First-principles data

Formula  Space group  Case  Method  Percentage ratio of third-order to harmonic forces under classical thermal sampling  Percentage contribution of four-phonon processes to the scattering of heat-carrying phonons  Percentage of lattice thermal conductivity from wave-like tunnelling
Al1 Ga1 N2  P3m1  600 K  r2SCAN  18  6  0.00